First-principles data

Formula, Space group, Functional, Remark, Result
LiO(10-12)/CuRhO2(01-12), -, r2SCAN+rVV10, -, W_sep 2.17 J/m2; shortest interatomic distance across the interface 1.86 angstrom; interface dipole potential step ΔV 0.00744 eV
Bi(0001)/Os(0001), -, r2SCAN+rVV10, -, W_sep 1.66 J/m2; shortest interatomic distance across the interface 2.85 angstrom; contact potential difference -1.08 eV
AlAs0.875P0.125/Al0.875Ga0.125P0.625Sb0.375 on GaAs(001), -, HSE06+SOC, -, conduction band offset (second layer relative to the first layer) -0.000518 eV; valence band offset (first layer relative to the second layer) -0.628 eV; calculated band gap of the first layer 1.97 eV; calculated band gap of the second layer 1.35 eV
ScNiSb(110) covered by SrO(100), -, r2SCAN+rVV10 with HSE06 band edges, -, valence band offset (film relative to the substrate) -3.35 eV; conduction band offset (film relative to the substrate) 1.07 eV
P4/nmm TaMoN(001) on P2/c ScNbO4(010), -, r2SCAN+rVV10, -, shortest interatomic distance across the interface 2.08 angstrom; interface dipole potential step ΔV -0.911 eV
Sn(100)/Ti-ended Ti2AlN(0001) (211 MAX type) stack, -, r2SCAN+rVV10, -, W_sep 3.44 J/m2; interfacial work of adhesion (bounded above by 2γ of the metal) 1.19 J/m2; angle of contact 0 deg; equilibrium interfacial distance d0 2.28 angstrom
I4/mcm Nb5Si3(110) on Imm2 Cu2GeTe3(010), -, r2SCAN+rVV10, -, W_sep 2.56 J/m2; shortest interatomic distance across the interface 2.29 angstrom; contact potential difference -0.635 eV
TiN(100)/SrN2O6(100), -, r2SCAN+rVV10, -, shortest interatomic distance across the interface 1.69 angstrom; interface dipole potential step ΔV -1.72 eV
"YOF(0001)/BP(111)A, lattice match 2", -, r2SCAN+rVV10, -, shortest interatomic distance across the interface 2.71 angstrom
Fd-3m MgIn2S4(100) on Fd-3m Si(100), -, r2SCAN+rVV10 with HSE06 band edges, -, valence band offset (film relative to the substrate) -1.40 eV; conduction band offset (film relative to the substrate) 0.206 eV
orthorhombic Mn2Fe3Ga3, Pmmm, r2SCAN, -, enthalpy of formation -0.13 eV atom⁻¹
cubic CdSe(110) covered by CdGeAs2(101), -, r2SCAN+rVV10 with HSE06 band edges, -, valence band offset (film relative to the substrate) 0.747 eV; conduction band offset (film relative to the substrate) -0.190 eV
GaS/WSe2 vdW heterojunction, -, r2SCAN+rVV10, -, areal binding energy 14.9 meV/Å²; interlayer distance d 3.52 angstrom; potential step due to the interface dipole -0.0198 eV
Fm-3m Au(110) on I-42d ZnSiAs2(101), -, r2SCAN+rVV10, this method failed a lab check: work of separation, W_sep 1.33 J/m2
MgAl2Se4/ZrSe3 vdW heterojunction, -, r2SCAN+rVV10 with HSE06 band edges, this method failed a lab check: barrier for holes, valence band offset (bottom layer relative to the top layer) -0.428 eV
cubic Pt3Al, Pm-3m, r2SCAN, -, first-step mass gain due to Al uptake 2.2 %